Calculated properties

r2SCAN+U predicts that sodium iron trifluoride (Cmcm) has a bulk modulus of 68 GPa.
r2SCAN meta-GGA gives Ta₂Pd₉Ag (I4/mmm) a shear modulus of 77 GPa and a Young's modulus of 205 GPa.
HSE06, as a correction to r2SCAN+rVV10 gives the (10-10) surface of LiNbO3-type ZnSnO3 (R3c) an ionisation energy by HSE06 of 7.78 eV and an electron affinity by HSE06 of 4.60 eV.
r2SCAN meta-GGA predicts that Y₈ReSi₇O₂₈ (P1) has a volume of 13 Å³ per atom.
DFT (PBEsol) gives Lu4SiS3 (I4/mmm) an energy of formation of -1.7 eV per atom.
r2SCAN+rVV10 predicts that NbMo2O8 (C2/m) has an energy of formation of -2.3 eV per atom.
r2SCAN+rVV10 gives BGO (bismuth orthogermanate) an energy of formation of -1.7 eV per atom.
r2SCAN+rVV10, against HSE06's band edges predicts that a H interstitial defect (Hᵢ) in wurtzite indium monoantimonide has a formation energy of interstitial H⁺ at the valence-band top of 1.60 eV.
r2SCAN meta-GGA predicts that Zr₄AlC₃ (P6₃/mmc) has a volume of 15 Å³ per atom.
r2SCAN meta-GGA predicts that a neutral O vacancy in Ga2Ti7O6 (C2/m) has a change of the net moment by a vacancy of 0.00 μB.
r2SCAN+U predicts that PdCrTiO₆ (P4₂nm) has a volume of 10 Å³ per atom.
r2SCAN meta-GGA gives Ag₂PdF₅ (C2/c) a bulk modulus of 60 GPa.